Simulation summary

Ba2Al2Ge3 in C2/m, monoclinic; DFT-r2SCAN; unscreened Drude plasma energy 1.87 eV; unscreened plasma energy (minimum over polarisation directions) 1.07 eV; lowest volume plasmon energy Ep 11.52 eV; solar absorptance at zero transmittance 59 %; daylight transmittance of a 10 nm film 32 %; hyperbolic bandwidth 0.03 eV
CoAuTe2 in R-3m, rhombohedral; DFT-r2SCAN; wavelength of the dip in R(λ) 480 nm; dip reflectivity R_dip 37 %
Ti3Mn4P4 in Immm; DFT-r2SCAN; mean Bader effective charge QB of Ti 1.41 e; mean Bader effective charge QB of Mn 0.38 e; mean Bader effective charge QB of P -1.44 e
Rb3ScPu2S6 in C2/m, monoclinic; r2SCAN+rVV10; formation energy from the elements -1.97 eV per atom
Sc4MgPdAl2 in R-3m, rhombohedral; DFT-r2SCAN; formation energy from the elements -0.49 eV per atom
TaV4Fe5 in P4/mmm; DFT-r2SCAN; μ0M 0.42 T; Fermi-level spin polarization 27 %
Ta6Mn5Co in Immm, orthorhombic; r2SCAN + spin-orbit coupling; μ_orb of Co (spins ∥ b) 0.089 μ_B; cobalt orbital moment m_orb for S ∥ c 0.090 μ_B
Sr2FeRhO6 in Fm-3m, cubic; r2SCAN+U (remark: metallic, and in good metals electrons carry most of the heat); ratio of bulk modulus to shear modulus 1.88; longitudinal wave velocity 7.05 km s⁻¹; S-wave velocity VS 3.94 km s⁻¹; mean sound velocity vm 4.38 km s⁻¹; θ_Debye 569 K; minimum phonon thermal conductivity 1.6 W/mK